Computed values

[r2SCAN+rVV10] wurtzite-type GaN with zinc substituted on 12.5% and silicon on 12.5% of the cation sites, σ = 0, Ga₃₆Zn₆Si₆N₄₈ SQS (one configuration), homogeneous P reversal, wurtzite → h-BN-like → inverted wurtzite (remark: this method missed its lab check; real films switch at far lower fields): intrinsic coercive field for forward switching, from the steepest slope of the energy path = 42.9 MV/cm, homogeneous-switching coercive field from the path's steepest slope, backward = 42.8 MV/cm
[B2GP-PLYP-D3(BJ)//ωB97X-D3(BJ)] gaseous Mn(O2CH)2⁻, septet, anion of: bis(formato)manganese (remark: a ground state's spin is unsure): relative electronic energy of the quintet state (septet = 0) = 0.19 eV